- Cu2InScO4 in C2/m: MACE-MPA-0 (machine-learned potential) lowest zone-center optical phonon frequency (negative if imaginary) 80.60 cm⁻¹
- monoclinic Li2CO3: DFT-PBE lowest zone-center optical phonon frequency (negative if imaginary) 92.77 cm⁻¹, direction-averaged optical dielectric constant 2.388, long-wavelength refractive index n_∞ averaged over polarisation directions 1.545; vs experiment: refractive index 1.43 (monoclinic, at 589 nm, lower of two listed values)
- WO3 in Cmcm, orthorhombic: revPBE lowest zone-center optical phonon frequency (negative if imaginary) 73.47 cm⁻¹
- ordered Mg0.5Zn0.5Te in P-4m2, tetragonal: PET-MAD-S 1.6+D3(BJ) (machine-learned potential) lowest zone-center optical phonon frequency (negative if imaginary) 57.69 cm⁻¹
- Ga3P2As in P3m1, trigonal: DFT (r2SCAN) lowest zone-center optical phonon frequency (negative if imaginary) 66.65 cm⁻¹, direction-averaged optical dielectric constant 9.977
- A-type Y2O3 in P-3m1: DFT-PBEsol lowest zone-center optical phonon frequency (negative if imaginary) 140.1 cm⁻¹, direction-averaged optical dielectric constant 4.503, long-wavelength refractive index n_∞ averaged over polarisation directions 2.122, signed birefringence (n_ε − n_ω) -0.042; vs experiment: Y2O3 (Ia-3): electronic permittivity 3.64, refractive index 1.92 (mean index)
- GeSe2, sheet: CHGNet 0.3.0 (machine-learned potential) lowest zone-center optical phonon frequency (negative if imaginary) -110.7 cm⁻¹
- TaS2, nanosheet: DFT-PBEsol lowest zone-center optical phonon frequency (negative if imaginary) 223.8 cm⁻¹
- hcp La in P63/mmc, -0.8% biaxial strain in the (0001) plane: DFT (LDA) lowest zone-center optical phonon frequency (negative if imaginary) 28.80 cm⁻¹
- BiLiSe2 in R-3m, rhombohedral: DFT-PBEsol lowest zone-center optical phonon frequency (negative if imaginary) 70.47 cm⁻¹
- WSTe, nanosheet, -0.5% biaxial strain in its plane: Stillinger-Weber (force field) lowest zone-center optical phonon frequency (negative if imaginary) 141.3 cm⁻¹
- InH2F in P4/mmm, tetragonal: PW91 lowest zone-center optical phonon frequency (negative if imaginary) 63.03 cm⁻¹
- Zn5Hg2CdSe8 in Pm, monoclinic: Stillinger-Weber (force field) lowest zone-center optical phonon frequency (negative if imaginary) 41.28 cm⁻¹
- YGaO3 in P3m1, trigonal: MACE-MPA-0+D3(BJ) (machine-learned potential) lowest zone-center optical phonon frequency (negative if imaginary) 103.2 cm⁻¹
- GaW4Se8 in F-43m, cubic: GFN1-xTB (tight binding) lowest zone-center optical phonon frequency (negative if imaginary) -44.58 cm⁻¹
- hexagonal MgCsCl3, -0.75% uniaxial strain along [0001]: DFT-PBE lowest zone-center optical phonon frequency (negative if imaginary) 32.32 cm⁻¹, direction-averaged optical dielectric constant 2.632, long-wavelength refractive index n_∞ averaged over polarisation directions 1.622, signed birefringence (n_ε − n_ω) 0.017